{"formula": "elemental silicon (Si)", "sg": "Fd-3m", "case": "in biaxial tension in (110), equal strains in the plane, free along its normal", "xc": "r2SCAN", "biaxial modulus (at small strain) [GPa]": 223}
{"formula": "AlN", "sg": "P63mc", "case": "wurtzite structure, in biaxial tension in (0001), equal strains in the plane, free along its normal", "xc": "r2SCAN", "biaxial modulus (at small strain) [GPa]": 493}
{"formula": "tungsten silicide (WSi2)", "sg": "I4/mmm", "case": "C11b structure, in biaxial tension in (001), equal strains in the plane, free along its normal", "xc": "r2SCAN", "biaxial modulus (at small strain) [GPa]": 540}
{"formula": "TiSi2", "sg": "Fddd", "case": "C54 structure, axes b < a < c, in biaxial tension in (001), equal strains in the plane, free along its normal", "xc": "r2SCAN", "biaxial modulus (at small strain) [GPa]": 346}
{"formula": "copper (Cu)", "sg": "Fm-3m", "case": "in biaxial tension in (100), equal strains in the plane, free along its normal", "xc": "r2SCAN", "biaxial modulus (at small strain) [GPa]": 141}